{"compound": "ordered Hg₀.₄Mg₀.₃Zn₀.₃S₀.₄Te₀.₆", "space_group": "Pm", "method": "WC", "remark": "doubtful: it includes the strain energy of another functional's geometry", "ΔE_mix vs. Cm Hg₂Zn₃S₂Te₃ and Cm Hg₂Mg₃S₂Te₃ [meV per atom]": 9.143}
{"compound": "ordered Hg₀.₄Mg₀.₂Zn₀.₄S₀.₄Te₀.₆", "space_group": "Pm", "method": "WC", "remark": "doubtful: it includes the strain energy of another functional's geometry", "ΔE_mix vs. Cm Hg₂Zn₃S₂Te₃ and Cm Hg₂Mg₃S₂Te₃ [meV per atom]": -4.479}